HfS2(0001) contacted by PrH2(110); r2SCAN+rVV10 with HSE06 band edges (remark: this method failed a lab check: a barrier's change between two metals on one substrate; 4f levels left out); electron Schottky barrier: 0.222 eV; hole Schottky barrier: 1.62 eV
I41/a BaAu2O4(112) on F-43m ZnS(110); r2SCAN+rVV10 with HSE06 band edges; VBM of BaAu2O4 relative to ZnS: -0.345 eV; CBM of BaAu2O4 relative to ZnS: -0.743 eV
Ca2SiO4(100)/RbBr(100) interface, fit 2; r2SCAN+rVV10; W_sep: 0.623 J/m²; smallest cross-interface atomic separation: 2.70 Å; interface dipole (ID): -1.16 eV
CuAu(101) on La-terminated La2SiO5(010) (X1 oxyorthosilicate type); r2SCAN+rVV10 (remark: this method failed a lab check: a work of adhesion's change between two substrates); W_sep: 1.02 J/m²; work of adhesion (lesser of the work of separation and twice the metal surface energy): 1.02 J/m²; wetting angle θ: 106 °
Nb2AlC(0001)/Rh(111) interface; r2SCAN+rVV10; W_sep: 6.11 J/m²; smallest cross-interface atomic separation: 2.45 Å; contact potential difference (CPD): -0.395 eV
W(110) on W2C(111) (ζ-Fe2N type); r2SCAN+rVV10; W_sep: 4.76 J/m²; work of adhesion (lesser of the work of separation and twice the metal surface energy): 4.76 J/m²; wetting angle θ: 77.5 °; interface spacing: 1.63 Å
vertical BiOCl/MoSSe heterostructure of monolayers; r2SCAN+rVV10 with HSE06 band edges; CBM of BiOCl relative to MoSSe: -1.08 eV
Cmcm TaB(010) on Pmn21 Te2SO7(010); r2SCAN+rVV10 with HSE06 band edges (remark: this method failed a lab check: a barrier's change between two metals on one substrate); electron Schottky barrier: 2.07 eV; hole Schottky barrier: 2.75 eV
CaH2(001)/CsBr(110) interface, fit 2; r2SCAN+rVV10; W_sep: 0.737 J/m²; smallest cross-interface atomic separation: 2.85 Å; interface dipole (ID): 0.474 eV
SrTiO3(100)/BaS(100) interface; r2SCAN+rVV10; W_sep: 0.752 J/m²; smallest cross-interface atomic separation: 2.48 Å; interface dipole (ID): 0.678 eV
Ni(111) on Nb2O5(111) (B-type pentoxide type); r2SCAN+rVV10; interface spacing: 1.58 Å
vertical PbI2/Sb2Te3 heterostructure of monolayers; r2SCAN+rVV10; interlayer binding energy: 10.7 meV/Å²; interlayer separation: 3.73 Å; interfacial dipole shift: -0.0599 eV